{"compound": "gaseous Ca(OH)2⁺", "system": "doublet, cation of: dihydroxocalcium", "method": "ωB97X-D3(BJ)", "Ca-O distance (center to ligand) [Å]": 2.053, "O-Ca-O angle [degrees]": 66}